Computed values

At the HSE06-D3(BJ)//r²SCAN+rVV10 level, the reaction N-GaCl2* + NH3 → N-GaCl(NH2)* + HCl (co-reactant's ligand exchange; following N-H* + GaCl3 → N-GaCl2* + HCl; the grafted Ga is bonded to one N and one NH2 of the surface) on (10-10) surface of GaN with one NH2 group on each outermost gallium atom and one hydrogen atom on each outermost nitrogen atom (0.99 nm² supercell) shows a calculated thin-slab band gap with surface states for the starting surface of 3.58 eV, a vacuum-referenced highest occupied level of the unreacted slab of -6.44 eV, a slab ε_LUMO referenced to the vacuum level (before reaction) of -2.86 eV, a calculated thin-slab band gap with surface states for the product surface after any gaseous product has desorbed of 3.57 eV, a post-reaction HOMO level of the slab relative to E_vac (any gaseous by-product removed) of -5.98 eV and a lowest unoccupied eigenvalue of the final-state slab (E_vac = 0, any gas-phase product removed) of -2.41 eV.
According to HSE06-D3(BJ)//r²SCAN+rVV10, the reaction Ta-N-H* + Ti(NMe2)4 → Ta-N-Ti(NMe2)3* + HNMe2 (next cycle's ligand exchange; following N-H* + TaCl5 → N-TaCl4* + HCl and then N-TaCl4* + NH3 → N-TaCl3(NH2)* + HCl and then N-TaCl3(NH2)* + NH3 → N-TaCl2(NH2)2* + HCl and then N-TaCl2(NH2)2* + NH3 → N-TaCl(NH2)3* + HCl and then N-TaCl(NH2)3* + NH3 → N-Ta(NH2)4* + HCl; the grafted Ta is bonded to one NH of the surface) on β-Si3N4(0001) with respective NH2 and NH surface densities of 6.0 and 6.0 nm⁻² (1.50 nm² supercell) (remark: other bonds change too) has a calculated band gap Eg of the thin slab with surface states at the transition-state geometry of 3.53 eV.
According to HSE06-D3(BJ)//r²SCAN+rVV10, the reaction O-AlBr2* + H2O → O-AlBr(OH)* + HBr (co-reactant's ligand exchange; following O-H* + AlBr3 → O-AlBr2* + HBr; the grafted Al is bonded to one O and one OH of the surface) on α-cristobalite SiO2(101) with a single-silanol surface concentration of 4.9 × 10¹⁴ cm⁻² (1.63 nm² supercell) has a calculated thin-slab band gap with surface states for the starting surface of 6.64 eV, a vacuum-referenced highest occupied level of the unreacted slab of -8.39 eV, a slab ε_LUMO referenced to the vacuum level (before reaction) of -1.75 eV, a calculated thin-slab band gap with surface states for the product surface after any gaseous product has desorbed of 6.36 eV, a post-reaction HOMO level of the slab relative to E_vac (any gaseous by-product removed) of -8.17 eV and a lowest unoccupied eigenvalue of the final-state slab (E_vac = 0, any gas-phase product removed) of -1.81 eV.
According to HSE06-D3(BJ)//r²SCAN+rVV10, the etch step (*Ge)(*Si)(*SiH)GeH + HCl(g) → (*Ge)(*SiH)GeHCl + *SiH (HCl breaking the Ge-Si back bond) on dimerized Si0.5Ge0.5(100)-(2×1) with all dimer atoms singly capped by hydrogen (at the reacting Ge, whose initial neighbours H, Si, Si and Ge sit at 1.54, 2.40, 2.46 and 2.44 Å, with cleavage of the 2.40 Å bond, lateral cell area 1.22 nm²) (remark: its k-points omit Γ, so the gap may be too wide; one random arrangement of the alloy) has a calculated electronic band gap of the thin slab prior to the step, with surface states included of 2.07 eV, a vacuum-aligned HOMO level of the starting slab of -5.26 eV, a position of the slab's lowest empty level prior to reaction, with the vacuum level set to zero of -3.19 eV, a calculated E_LUMO − E_HOMO of the reacted thin slab (surface states counted, any gas product removed) of 2.16 eV, an E_HOMO of the reacted slab (E_vac = 0, any gas product removed) of -5.60 eV and a lowest unoccupied orbital energy ε_LUMO of the slab relative to E_vac (post-step, any volatile product removed) of -3.44 eV.
According to HSE06-D3(BJ)//r²SCAN+rVV10, the etch step (*Si)2(*SiH)SnH + H(g) → (*Si)(*SiH)SnH2 + *Si• (H• breaking the Sn-Si back bond, from the Sn side; Sn in place of the reacting Si atom) on H/Si(100)-(2×1) with H-Si-Si-H dimers (1.18 nm² surface cell) (remark: its k-points omit Γ, so the gap may be too wide) has a calculated electronic band gap of the thin slab prior to the step, with surface states included of 2.08 eV, a vacuum-aligned HOMO level of the starting slab of -5.39 eV, a position of the slab's lowest empty level prior to reaction, with the vacuum level set to zero of -3.31 eV and a calculated HOMO–LUMO gap of the thin slab with the reaction products adsorbed, including surface states of 1.07 eV.
According to HSE06-D3(BJ)//r²SCAN+rVV10, the etch step *YF2 + HF(g) → *YF2-F + H (on 1 O) (HF splitting its H-F bond) on fluorinated bixbyite Y2O3(111) surface with 3.1 bridging F/nm² (1.94 nm² surface cell) (remark: the product has a lower form) has a calculated HOMO–LUMO gap of the thin slab with the reaction products adsorbed, including surface states of 5.17 eV.
At the HSE06-D3(BJ)//r²SCAN+rVV10 level, the etch step *Zr + *OH + HBr(g) → *Zr-Br + H2O(g) (HBr turning OH into H2O; once the site has reacted with 1 HBr) on bare monoclinic ZrO2(001) (1.07 nm² cell) (remark: the path doesn't form the gaseous product; the surface is metastable, as it has a lower form) shows a calculated energy gap Eg of the thin slab with its surface states at the transition state of 4.16 eV.
According to HSE06-D3(BJ)//r²SCAN+rVV10, the etch step *Al + *NH + HCl(g) + H2O(g) → *Al-Cl + *NH-H + H2O(g) (HCl splitting its H-Cl bond over Al and NH, with H2O as the proton's relay) on AlN(10-10) with each surface Al terminated by one F and each surface N by one H (0.93 nm² surface cell) (remark: the product has a lower form) has a calculated E_LUMO − E_HOMO of the reacted thin slab (surface states counted, any gas product removed) of 6.03 eV and an E_HOMO of the reacted slab (E_vac = 0, any gas product removed) of -9.38 eV.
At the HSE06-D3(BJ)//r²SCAN+rVV10 level, the reaction O-H* + (O)2Zr(C5H5)(NMe2)* → (O)3Zr(C5H5)* + HNMe2 (later ligand exchange; following O-H* + ZrCp(NMe2)3 → O-Zr(C5H5)(NMe2)2* + HNMe2 and then O-H* + O-Zr(C5H5)(NMe2)2* → (O)2Zr(C5H5)(NMe2)* + HNMe2; the grafted Zr is bonded to three O of the surface) on α-Al2O3(0001) hydroxylated to 15.3 bridging OH/nm² (1.37 nm² supercell) (remark: the proton has already passed before the step; the saddle may be that of another motion; the starting fragment isn't quite the equation's) shows a calculated band gap Eg of the thin slab with surface states at the transition-state geometry of 5.08 eV.
At the HSE06-D3(BJ)//r²SCAN+rVV10 level, the etch step *GaF + HF(g) → *GaF-F + H (on 1 O), where F is shared with In (HF splitting its H-F bond; once the site has reacted with 1 HF) on adsorbate-free amorphous InGaZnO4 (at a site with one Ga that starts bonded to O at 1.87, O at 1.89, O at 1.90, O at 1.94 and F at 2.20 Å, 1.16 nm² cell) (remark: one patch of a glass that a learned potential made; the reference surface relaxed to a lower form) shows a calculated electronic band gap of the thin slab prior to the step, with surface states included of 3.10 eV, a vacuum-aligned HOMO level of the starting slab of -7.26 eV and a position of the slab's lowest empty level prior to reaction, with the vacuum level set to zero of -4.16 eV.
At the HSE06-D3(BJ)//r²SCAN+rVV10 level, the etch step *La + *OH + HF(g) → *La-F + H2O(g) (HF turning OH into H2O; once the site has reacted with 1 HF) on bare hexagonal La2O3(0001) (1.20 nm² surface cell) shows a calculated electronic band gap of the thin slab prior to the step, with surface states included of 5.12 eV, a vacuum-aligned HOMO level of the starting slab of -6.25 eV, a position of the slab's lowest empty level prior to reaction, with the vacuum level set to zero of -1.13 eV, a calculated E_LUMO − E_HOMO of the reacted thin slab (surface states counted, any gas product removed) of 5.19 eV, an E_HOMO of the reacted slab (E_vac = 0, any gas product removed) of -6.39 eV and a lowest unoccupied orbital energy ε_LUMO of the slab relative to E_vac (post-step, any volatile product removed) of -1.20 eV.
According to HSE06-D3(BJ)//r²SCAN+rVV10, the etch step (*Ge)3GeCl + F(g) → (*Ge)2GeClF + *Ge• (F• breaking the Ge-Ge back bond) on Ge(111), with one Cl on each top Ge atom (1.25 nm² cell) (remark: its electronic state is in doubt; its k-points omit Γ, so the gap may be too wide) has a calculated E_LUMO − E_HOMO of the reacted thin slab (surface states counted, any gas product removed) of 0.53 eV, an E_HOMO of the reacted slab (E_vac = 0, any gas product removed) of -6.38 eV and a lowest unoccupied orbital energy ε_LUMO of the slab relative to E_vac (post-step, any volatile product removed) of -5.85 eV.
According to r²SCAN+rVV10, the etch step *GaCl + HCl(g) → *GaCl-Cl + H (on 1 As), where Cl is shared with In (HCl splitting its H-Cl bond; once the site has reacted with 1 HCl) on pristine In0.5Ga0.5As(110) (1.46 nm² surface cell) (remark: its k-points omit Γ, so the gap may be too wide; the alloy is an ordered stand-in) has a calculated electronic band gap of the thin slab prior to the step, with surface states included of 1.65 eV and a calculated HOMO–LUMO gap of the thin slab with the reaction products adsorbed, including surface states of 1.61 eV.
According to r²SCAN+rVV10, the etch step (*N)(*O)2Si(NH2) + HCl(g) → (*N)(*O)SiCl(NH2) + *OH (HCl breaking the Si-O back bond) on Si2N2O (amorphous, surface groups per nm²: 1.7 NH2, 3.4 OH, 3.4 NH) (reacting Si: initial d(Si-O) = 1.63, 1.64 Å, d(Si-N) = 1.71, 1.72 Å, 1.63 Å bond broken, 1.18 nm² supercell) (remark: one patch of a glass that a learned potential made; one site of one small amorphous model; the surface is metastable, as it has a lower form) has a calculated electronic band gap of the thin slab prior to the step, with surface states included of 4.44 eV.
According to HSE06-D3(BJ)//r²SCAN+rVV10, the reaction O-H* + SiH3(NiPr2) → O-SiH3* + HNiPr2 (first ligand exchange) on hydroxylated MgO(111), with 13.1 bridging OH per nm² (0.91 nm² supercell) has a calculated thin-slab band gap with surface states for the starting surface of 3.84 eV, a vacuum-referenced highest occupied level of the unreacted slab of -4.51 eV, a slab ε_LUMO referenced to the vacuum level (before reaction) of -0.67 eV, a calculated thin-slab band gap with surface states for the product surface after any gaseous product has desorbed of 3.79 eV, a post-reaction HOMO level of the slab relative to E_vac (any gaseous by-product removed) of -5.28 eV and a lowest unoccupied eigenvalue of the final-state slab (E_vac = 0, any gas-phase product removed) of -1.49 eV.
According to r²SCAN+rVV10, the reaction Ti(NMe2)3* → Ti(NMe2)2* + NMe2* (further dissociation; following Ti(NMe2)4 → Ti(NMe2)3* + NMe2*; the grafted Ti is bonded to three O of the surface) on adsorbate-free anatase TiO2(101) (1.16 nm² supercell) has a calculated thin-slab band gap with surface states for the starting surface of 1.35 eV, a calculated band gap Eg of the thin slab with surface states at the transition-state geometry of 1.35 eV and a calculated HOMO–LUMO gap of the thin slab with adsorbed reaction products (including surface states) of 1.41 eV.
According to HSE06-D3(BJ)//r²SCAN+rVV10, the etch step CCl4(g) → CCl3 (near the surface, with no covalent bond to it) + Cl (on 1 Sn), where the CCl3 is held as a cation (CCl4 breaking its C-Cl bond) on bare rutile SnO2(110) (1.29 nm² cell) (remark: sensitive to the slab's thickness) has a calculated electronic band gap of the thin slab prior to the step, with surface states included of 2.37 eV, a vacuum-aligned HOMO level of the starting slab of -8.66 eV, a position of the slab's lowest empty level prior to reaction, with the vacuum level set to zero of -6.29 eV and a calculated energy gap Eg of the thin slab with its surface states at the transition state of 2.10 eV.